Calculated properties

At the DFT (r2SCAN) level, a H interstitial (H(i)) in ZnTe (charge +1, C3v symmetry, atom: the defect's H, with 1 Te and 1 Zn as neighbours) shows an on-site force constant (stiffest axis, with all other atoms held) of 13.9 eV/Å², an on-site force constant (middle axis, with all other atoms held) of 0.36 eV/Å², an on-site force constant (softest axis, with all other atoms held) of 0.36 eV/Å² and a harmonic zero-point energy with H less that with D of 46 meV.
At the G0W0@ωB97X-D3(BJ)//ωB97X-D3(BJ) level, gaseous SiMe3(OCH2CF3) (name: trimethyl(2,2,2-trifluoroethoxy)silane) shows a binding energy of occupied level 1 (counted from the highest, with levels of like energy grouped) of 10.6 eV, a binding energy of occupied level 2 (counted from the highest, with levels of like energy grouped) of 11.0 eV, a binding energy of occupied level 3 (counted from the highest, with levels of like energy grouped) of 12.1 eV, a binding energy of occupied level 4 (counted from the highest, with levels of like energy grouped) of 12.1 eV, a binding energy of occupied level 5 (counted from the highest, with levels of like energy grouped) of 13.9 eV and a binding energy of occupied level 6 (counted from the highest, with levels of like energy grouped) of 14.0 eV.
At the ωB97M-V//ωB97X-D3(BJ) level, gaseous Se(tBu)2 (name: bis(tert-butyl)selenium) shows a change in the cation's energy on relaxing from the neutral's geometry of -0.10 eV.
At the PBEsol ΔSCF on r²SCAN+rVV10 geometries level, an O atom (bonded to H and C, and to Al of the surface; donating an H bond to O) of intact adsorbed MeOH on bare α-Al2O3(1-102) (coverage 0.82 per nm²) shows a core-level O 1s binding energy (from the vacuum level of the adsorbate-free surface, calibrated to one measured line) of 538.71 eV and a core-level O 1s binding-energy shift (relative to the substrate's own line) of 2.58 eV.
According to HSE06 on r²SCAN geometries, an O atom (bonded to 2 Ga and 1 Zn; 2.81 Å from the defect) at an O vacancy (charge 0; the missing O was bonded to 3 Ga; nearest metals Ga at 1.4 Å, Ga at 1.6 Å, Ga at 2.0 Å, Zn at 3.4 Å and Ga at 3.5 Å) in a-GaZnO (Ga:Zn = 2:1) (remark: such values missed their lab check; a learned potential made the glass) has a quadrupole coupling C_Q of ¹⁷O of 6.06 MHz.
At the ωB97M-V//ωB97X-D3(BJ) level, the gas-phase abstraction Co(EtCp)2 + H → Co(cyclo[C(CHCH3)CHCHCHCH])(EtCp) + H2 (remark: this method missed its lab check on activation energies) shows an activation enthalpy at 298 K (from separated reactants, triplet path) of 14.9 kJ/mol.
According to RPBE//rev-vdW-DF2, the reaction MoCp2* + H* → Mo(Cp)* + CpH* on Si-terminated hexagonal MoSi2(10-11) (remark: this method puts whole depositions too far uphill; the surface itself rearranges) has a reaction energy (each species adsorbed separately) of -0.94 eV.
At the G0W0@ωB97X-D3(BJ)//ωB97X-D3(BJ) level, gaseous SbOBr3 (name: tribromooxoantimony) (remark: not checked against measurements) shows a binding energy of occupied level 2 (counted from the highest, with levels of like energy grouped) of 11.6 eV, a binding energy of occupied level 3 (counted from the highest, with levels of like energy grouped) of 11.8 eV, a binding energy of occupied level 4 (counted from the highest, with levels of like energy grouped) of 12.2 eV, a binding energy of occupied level 5 (counted from the highest, with levels of like energy grouped) of 13.4 eV, a binding energy of occupied level 6 (counted from the highest, with levels of like energy grouped) of 14.3 eV and a binding energy of occupied level 7 (counted from the highest, with levels of like energy grouped) of 18.4 eV.